Simulation summary

With TASK on r2SCAN geometries, we obtain for BAs (F-43m) with Zn on 6.25% of the B sites (2.3×10²¹ cm⁻³) (periodic array of neutral dopants, at the undoped r2SCAN lattice, no spin-orbit coupling) (remark: the same calculation in HSE06 missed its lab check; the mass is rough, as the band is strongly mixed) an optical effective mass of the holes of 0.357 m_e and a unscreened plasma energy of 2.97 eV.

With TASK on r2SCAN geometries, we obtain for Al-site-doped AlSb (F-43m) with 5.4×10²⁰ Be atoms per cm³ (3.12% of that sublattice) (neutral dopant repeated periodically, cell clamped at the dopant-free r2SCAN+rVV10 lattice, SO coupling ignored) (remark: the same calculation in HSE06 missed its lab check) an optical effective mass of the holes of 0.409 m_e and a unscreened plasma energy of 1.34 eV.